Calculated properties

Crystal & Case & Theory & Remark & Transition level above valence band of monolayer MoS2 (+2/+1) [eV] \\
\hline
O vacancy with 2 N in place of 2 O beside it near the interface of amorphous Al2O3 on monolayer MoS2 & within non-crystalline Al$_{2}$O$_{3}$, 1.5 Å from interface no. 1 & TASK & one site in one model; a metastable level in HSE06; includes a wider rearrangement of the stack; the same calculation in HSE06 missed its lab check & 0.24 \\